DFT results

Ag diffusion along the coincidence interface of Cu(111) with C-terminated 3C-SiC(-1-1-1), near-coincidence 13:9 cell, rotated through 13.9°, SiC layer under -1.4% and -1.4% in-plane strain / PBEsol (remark: the same calculation in r2SCAN missed its lab check; an idealized interface) / migration energy of the Ag–vacancy pair on Cu sites along [-101]: 0.96 eV / migration energy of the Ag–vacancy pair on Cu sites along [1-21]: 0.96 eV